Computed values

formula, symmetry, theory, result
orthorhombic Mn2CoNi, Cmmm, PBEsol, density 9.204 g/cm³; mean distance to the nearest neighbour 2.419 Å; lattice constant a 4.838 Å; lattice constant b 7.007 Å; lattice constant c 2.421 Å; mean distance from Co to its 12 nearest neighbours 2.439 Å
Fe3AlSi2, P4/mmm, r²SCAN, density of states within about 0.4 eV of the Fermi level 0.593 states/eV per atom